TiNbRu₂ (Cmcm, No. 63)
functional: PET-OMat-S (machine-learned potential)
cell volume per atom: 15.4 Å^3/atom

WIr₂Ga (P4/mmm, No. 123)
functional: r2SCAN meta-GGA
cell volume per atom: 14.3 Å^3/atom